Simulation summary

compound & system & method & remark & result \\
\hline
bare Si(100), with buckled dimers (p(2×2)) & one impact of a neutral 50 eV Ar atom, incident at 75° from the normal, on a line that passes 0.90 Å from Si at the top and 1.96 Å from Si 0.7 Å below the top, slab at 0 K & PBEsol on r2SCAN geometries & not checked against measurements; one trajectory, not a mean; too near zero to tell its sign & E(relaxed slab) + E(departed species at rest) − E(initial slab) − E(free projectile) -0.13 eV \\
fluorinated monoclinic HfO2(-111) at a coverage of 18.3 F nm⁻² & one impact of a neutral 35 eV Ar atom, incident along the normal, aimed at a point 0.1 Å from the middle of the widest gap between the top atoms, on a line that passes 1.73 Å from F 1.0 Å above the top and 1.85 Å from F 0.3 Å above the top, slab at 0 K & PBEsol on r2SCAN geometries & not checked against measurements; one trajectory, not a mean; too near zero to tell its sign & E(relaxed slab) + E(departed species at rest) − E(initial slab) − E(free projectile) 0.04 eV \\
clean Si0.5Ge0.5(100)-p(2×2) surface with buckled dimers & one impact of a neutral 25 eV Ar atom, incident along the normal, on a line that passes 0.80 Å from Ge at the top and 1.81 Å from Ge 1.5 Å below the top, slab at 0 K & r2SCAN+rVV10 on r2SCAN geometries & not checked against measurements; a longer run might end differently; one trajectory, not a mean & E(relaxed slab) + E(departed species at rest) − E(initial slab) − E(free projectile) 1.35 eV \\
clean W(100) & one impact of a neutral 15 eV He atom, incident along the normal, on a line that passes 1.45 Å from W at the top and 1.35 Å from W 1.5 Å below the top, slab at 0 K & PBEsol on r2SCAN geometries & not checked against measurements; one trajectory, not a mean & lasting energy change (of the relaxed slab holding the He and whatever left it, at rest, over the untouched slab and the free projectile) 5.78 eV \\
rearranged form of amorphous SiO2 with F & one impact of a neutral 25 eV Ar atom, incident along the normal, on a line that passes 0.81 Å from F at the top and 1.47 Å from Si 1.3 Å below the top, slab at 0 K & RPBE on r2SCAN geometries & not checked against measurements; one trajectory, not a mean; a learned potential made the glass & E(relaxed slab) + E(departed species at rest) − E(initial slab) − E(free projectile) 2.72 eV \\
initially bare Cu(111), after adding 9.1 Cl per nm² & one impact of a neutral 50 eV Ar atom, incident along the normal, aimed at a point 0.1 Å from the middle of the widest gap between the top atoms, on a line that passes 0.09 Å from Cu 0.5 Å below the top and 1.39 Å from Cu 2.5 Å below the top, slab at 0 K & PBEsol on r2SCAN geometries & not checked against measurements; the pseudopotentials make the closest collision's repulsion too high; collision chains can meet their periodic images in this cell; one trajectory, not a mean & E(relaxed slab) + E(departed species at rest) − E(initial slab) − E(free projectile) 4.10 eV \\